1. Sn on In's site with added F near the interface of amorphous HfO2 on amorphous In2O3, 3.0 Å into the amorphous In2O3 from interface 1: DFT-HSE06 (remark: one site in one model; a metastable level; the glass itself may hold the carrier; this method missed its lab check) (+1/0) charge transition level above the VBM of amorphous In2O3 0.88 eV